DFT results

compound; symmetry; method; share of the lattice thermal conductivity that is tunnelling between modes in r2SCAN+U with dispersion forces at 300 K [%]; mean phonon linewidth normalized by frequency (Γ/ω) at T = 300 K in r2SCAN+U with dispersion corrections [%]
VWO₅; P4/n; Boltzmann equation in r2SCAN+U+rVV10; 5.93; 1.9